First-principles data

At the r²SCAN on r²SCAN+rVV10 geometries level, a Cl atom (bonded to 2 Al of the surface) of the adsorbed product of the step TiCl4 → TiCl3* + Cl* on clean (10$\bar{1}$0) surface of AlN (adsorbed at an areal density of 1.08/nm²) (remark: the product may have lower forms) shows a Cl Bader charge (ground state) of -0.84 e, an atoms-in-molecules (AIM) charge on Cl with the core vacancy present and its charge counted of -0.05 e and a screening electrons gained by the adsorbate with the core hole (Bader count, which overstates charge transfer) of 0.15.